First-principles data

Task: estimate the DFT (LDA) result for the (110) surface of Nb4N5 in I4/m (19.3 Å film).
Answer: density of states within about 0.2 eV of the Fermi level 0.222 states/eV per atom

Task: estimate the PET-MAD-S 1.6 (machine-learned potential) result for the (1 1 0) surface of tetragonal Pd$_5$CuIn$_4$ in P4/mmm (film thickness 6.8 Å).
Answer: surface energy 0.95 J/m2

Q: What does DFT-PBEsol give for SrScCuSeTe2 in Cmcm?
A: The lattice constant a is 4.120 Å, the lattice constant b is 13.99 Å and the lattice constant c is 10.32 Å.

Q: What does DFT (r2SCAN) give for a Pt substitutional on Rh in rhombohedral KRhTe$_2$ in R-3m (1 of 7 replaced)?
A: The lattice constant a is 4.115 Å, the lattice constant c is 23.22 Å, the mean distance from the doped site to its 6 nearest neighbours is 2.745 Å and the change in volume per atom is 0.731 %.

Q: What does DFT-PBEsol give for Cu substituting for Co in Ru3CoAl4 in P4/mmm (1 in 4)?
A: The density of states within about 0.4 eV of the Fermi level is 0.665 states/eV per atom.

Task: estimate the optPBE-vdW result for a neutral Hf-on-Ir antisite (11-fold site) in hexagonal HfIr$_6$Si$_4$ in P-6m2 (33-atom cell, μ$_i$ = μ$_i$(pure element)) (remark: doubtful: it includes the strain energy of another functional's geometry).
Answer: defect formation energy 0.42 eV

Q: What does TM give for monoclinic YSc$_2$Hf$_3$C$_6$ in C2/m (remark: doubtful: it includes the strain energy of another functional's geometry)?
A: The energy of formation is -0.64 eV/atom.

Q: What does DFT (r2SCAN) give for cubic MgGa$_{12}$ in Im-3?
A: The volume is 18.1 Å³/atom.

Q: What does hybrid DFT (HSE06) give for a Se substitutional on Br in rhombohedral Rb$_4$PbBr$_6$ in R-3c (4.17% Se substitution)?
A: The lattice constant a is 13.52 Å, the lattice constant c is 16.70 Å, the mean distance from the doped site to its nearest neighbour is 2.720 Å and the change in volume per atom is -0.168 %.

Task: estimate the DFT (r2SCAN) result for tetragonal Mg$_2$AgInS$_4$ in I-42m.
Answer: energy of formation -1.13 eV/atom

Q: What does DFT-PBEsol give for a neutral Ge monovacancy (site 2 of 4) in trigonal calcium digermanide in P-3m1 (Ge-rich case, periodic cell with 36 atoms)?
A: The defect formation energy is 2.16 eV.

Task: estimate the DFT (r2SCAN) result for a neutral N vacancy (next to 6 Hf) in ScIn2Hf4N7 in C2/m (28-atom cell, from the pure elements).
Answer: defect formation energy 4.72 eV